formula  symmetry  functional  E_f [eV per atom]
C₂NNbTa₂  Cm  HSE  -0.6
Pt-Ag-Cu compound Pt₃Ag₂Cu  P-3m1  HSE  -0.1
SrO4  C2/c  GGA-PBEsol  -1.1
NaLiHgF₆ (sodium lithium mercury fluoride)  P312  DFT-LDA  -2.0